ZrRhPdAl (I-4m2), (100) surface, 4.1 Å film
functional: AM05
density of states within about 0.2 eV of the Fermi level: 0.622 states/eV per atom

Al$_{7}$La$_{2}$Mg (P$\bar{4}$m2), Al-site Si (site 2 of 5), 1 in 28
functional: PET-OMAD-S (machine-learned potential)
substitution energy: 0.10 eV

Ca$_{3}$Cu$_{4}$Si$_{2}$ (C2/m)
functional: GGA-PBEsol
bulk modulus: 59 GPa

CoSiZr (Pnma), (100) surface plane, 9.6 Å film
functional: r²SCAN
work function: 4.78 eV

Se$_{8}$TiZr$_{3}$ (R$\bar{3}$m), isolated sheet, 1 layer
functional: HISS
remark: doubtful: this k-mesh is coarse for a metal
electron affinity: 5.18 eV

O$_{3}$SSr (P2$_{1}$/m), (010) surface plane, 10.5 Å film
functional: MACE-MPA-0+D3(BJ) (machine-learned potential)
surface energy: 0.74 J/m²

Bi$_{2}$S$_{2}$Sb$_{4}$Te$_{7}$ (P3m1), neutral S vacancy defect (3-fold site), 45-atom cell
functional: B3LYP
calculated widest gap near the Fermi level: 0.500 eV
calculated gap between filled and empty levels: 0.500 eV

CaNbO$_{4}$ (P$\bar{1}$), (110) surface plane, 3.7 Å film
functional: r²SCAN
ionization energy: 6.25 eV

AlGa$_{6}$N$_{7}$ (Cm), neutral N self-interstitial, 28-atom cell
functional: AK13
net spin moment of the cell: 1 μB
largest spin moment on one atom: 0.489 μB

As$_{2}$CaCoRu (I$\bar{4}$m2), (100) surface plane, 5.9 Å film
functional: HSE
density of states within about 0.2 eV of the Fermi level: 0.408 states/eV per atom

Pd3In2S2 (R-3m), Se substituting for S, 1 in 8
functional: r²SCAN+rVV10
substitution energy: 0.26 eV

Ti2PSe2 (R-3m), sheet, 3 layers
functional: LDA (VWN)
density of states within about 0.2 eV of the Fermi level: 0.417 states/eV per atom

Cs$_{2}$I$_{6}$ScTl (R$\bar{3}$)
functional: revPBE0
calculated widest gap near the Fermi level: 4.196 eV
calculated gap between filled and empty levels: 4.196 eV

M'-YTaO4 (P2/c), Na substituting for Y, 1 in 4
functional: SevenNet-l3i5 (machine-learned potential)
substitution energy: 8.96 eV

AgBr$_{2}$ClCs (I4/mmm), neutral Br-on-Ag antisite (4-fold site), 30-atom cell, from the pure elements
functional: SevenNet-l3i5 (machine-learned potential)
formation energy: 0.88 eV

Ag$_{2}$MgSSiTe$_{3}$ (Cm)
functional: PET-MAD-S 1.6+D3(BJ) (machine-learned potential)
formation energy: -0.42 eV per atom

Ge$_{4}$NiPt$_{5}$ (Amm2)
functional: GGA-PBEsol
lowest optical phonon at the zone centre (negative if imaginary): 52.93 cm⁻¹

C$_{5}$HfTa$_{4}$ (I4/m), C-site B (next to 2 Hf and 4 Ta), 1 in 15
functional: r²SCAN
lattice constant a: 7.116 Å
lattice constant c: 4.502 Å
mean distance from the doped site to its 6 nearest neighbours: 2.259 Å
change in volume per atom: 0.577 %

K2MgCoH6 (P-3m1), (11-20) surface, 5.7 Å film
functional: DFT-LDA
work function: 2.59 eV

Ni$_{2}$O$_{6}$SnZr (R3), neutral Sn vacancy defect, 40-atom cell
functional: GGA-PBEsol
remark: not the ground state
calculated gap between filled and empty levels: 0.000 eV

Fe$_{3}$Ir$_{8}$, (100) slab, about 8 Å thick ({510} on the underlying cubic axes), with Rh for the outermost Ir
functional: r²SCAN
remark: doubtful
work function: 4.86 eV

W2Mo2CrC5 (Amm2)
functional: HSE03
density of states within about 0.4 eV of the Fermi level: 0.168 states/eV per atom

CoMoP$_{2}$ (P6$_{3}$/mmc)
functional: HSE12
remark: doubtful
density of states within about 0.2 eV of the Fermi level: 0.344 states/eV per atom

MnS$_{4}$Y$_{2}$ (Cmc2$_{1}$), S-site As (site 4 of 4), 1 in 16
functional: vdW-DF2
remark: not the ground state; doubtful: it includes the strain energy of another functional's geometry
substitution energy: 3.28 eV